Q: What does DFT-PBEsol give for adsorbed atomic Cl on the (111) surface of Rh in Fm-3m (stepped (332) slab, no reconstruction, step type: B (close-packed, triangular microfacet), terrace width: 12.3 Å, coverage: 1 Cl per 8.0 Å of step, site: step, bonded neighbors: 1 edge Rh) (remark: not checked against measurements; on a coarse k-mesh; may be a saddle)?
A: The energy above its best site at the step is 0.53 eV.